First-principles data

| Crystal | Symmetry | Method | Density [g/cm³] | Mean distance to the nearest neighbour [Å] | Lattice constant a [Å] | Lattice constant b [Å] | Lattice constant c [Å] | Β of the conventional cell [°] |
|---|---|---|---|---|---|---|---|---|
| SnPb2Cd2S5 | Cm | r2SCAN | 6.366 | 2.704 | 12.64 | 5.827 | 9.037 | 134.0 |